Sr4Ca3Au2 (space group C2/m, no. 12) by r2SCAN meta-GGA -> shortest interatomic distance 2.998 angstrom
ordered CdS0.5Se0.5 (space group I-42d, no. 122) by DFT (PBEsol) -> atomic volume 26 Å^3/atom